compound  case  functional  remark  monolayer formation energy per molecule from the uncoated substrate and the vapor (negative values favorable) [eV]  work function of the surface without the monolayer [eV]
bare Cu(111)  ordered monolayer of the phosphonic acid C11H26NO3P (R-PO(OH)2 → RPO3H* + ½ H2, R = 11-aminoundecyl), 5.21 molecules per nm², 2 per cell  BEEF-vdW on rev-vdW-DF2 geometries  not checked against measurements  -1.39  4.99